{"compound": "VAl2Se2S2", "space_group": "P-3m1", "method": "r²SCAN+rVV10", "bulk modulus [GPa]": 42}
{"compound": "Al5CsS8", "space_group": "I-4m2", "method": "DFT (r2SCAN)", "bulk modulus [GPa]": 47}
{"compound": "NiCu3O4", "space_group": "C2/m", "method": "r²SCAN+U", "bulk modulus [GPa]": 168}
{"compound": "TiNiK2O4", "space_group": "Pca21", "method": "r²SCAN+U", "bulk modulus [GPa]": 53}
{"compound": "paraelectric Al2BaO4", "method": "r²SCAN+rVV10", "bulk modulus [GPa]": 97}
{"compound": "Al10Ga2NiMgSc", "space_group": "P4mm", "method": "DFT (r2SCAN)", "bulk modulus [GPa]": 89}
{"compound": "ordered Ga0.75Al0.25N", "space_group": "Pmn21", "method": "DFT (r2SCAN)", "bulk modulus [GPa]": 201}
{"compound": "Bi2InCsSb2", "space_group": "Pnma", "method": "DFT (r2SCAN)", "bulk modulus [GPa]": 20}
{"compound": "NbKTe2", "space_group": "P21/m", "method": "r²SCAN+rVV10", "bulk modulus [GPa]": 45}
{"compound": "Li2AsP", "space_group": "P21/c", "method": "DFT (r2SCAN)", "bulk modulus [GPa]": 39}
{"compound": "BiCs", "space_group": "P212121", "method": "r²SCAN+rVV10", "bulk modulus [GPa]": 12}
{"compound": "ordered BeSn0.5Ge0.5P2", "space_group": "I-4", "method": "DFT (r2SCAN)", "bulk modulus [GPa]": 84}
{"compound": "V5Nb3O20", "space_group": "P1", "method": "r²SCAN+U", "bulk modulus [GPa]": 41}
{"compound": "TiGeO4", "space_group": "Cmmm", "method": "DFT (r2SCAN)", "bulk modulus [GPa]": 241}
{"compound": "PbZnP8", "space_group": "P4/nmm", "method": "DFT (r2SCAN)", "bulk modulus [GPa]": 31}
{"compound": "Ti5Sc3C8", "space_group": "R-3m", "method": "DFT (r2SCAN)", "bulk modulus [GPa]": 219}
{"compound": "Na2SnS2F2", "space_group": "R-3m", "method": "DFT (r2SCAN)", "bulk modulus [GPa]": 29}
{"compound": "TaCu5O6", "space_group": "P-1", "method": "r²SCAN+U", "bulk modulus [GPa]": 118}
{"compound": "Ba2MoO5", "space_group": "P212121", "method": "r²SCAN+U", "bulk modulus [GPa]": 70}
{"compound": "Mg2AgB2", "space_group": "R-3m", "method": "r²SCAN+rVV10", "bulk modulus [GPa]": 101}
{"compound": "NaCl-type BaTe", "method": "DFT (r2SCAN)", "bulk modulus [GPa]": 31, "experimental value": "bulk modulus 34.1 GPa (298 K, isothermal)"}
{"compound": "CuHo2KO4", "space_group": "P-3m1", "method": "DFT (r2SCAN)", "bulk modulus [GPa]": 105}
{"compound": "Ga12NiO19", "space_group": "P1", "method": "DFT (r2SCAN)", "bulk modulus [GPa]": 182}
{"compound": "HfGeBr3Cl3", "space_group": "R3", "method": "DFT (r2SCAN)", "bulk modulus [GPa]": 12}